Q: What does RPBE ΔSCF on r2SCAN+rVV10 geometries give for a surface Co atom (bonded to 7 Si, and to S of the adsorbate; 0.3 Å below the adsorbate-free surface's top heavy atom) beside intact adsorbed H2S on bare CoSi2(111), ending in a Si-Co-Si trilayer (coverage 0.91 per nm²) (remark: its lab check passed, but had no case like this; at best metastable, as a reacted form is lower)?
A: The ΔEB(Co 2p3/2) relative to the substrate line is -0.16 eV.

Task: estimate the RPBE ΔSCF on r2SCAN+rVV10 geometries result for a surface Co atom (bonded to 9 Co, and to Cl of the adsorbate; level with the adsorbate-free surface's top heavy atom; one of 6 alike) beside reacted MoOCl4 (split into Cl2MoO (on Co) and 2 × Cl (on Co)) on pristine cobalt (0001) substrate (θ = 1.19 nm⁻²) (remark: its lab check passed, but had no case like this; other products may be lower; about the mean of a spin-split line).
Answer: ΔEB(Co 2p3/2) relative to the substrate line -0.20 eV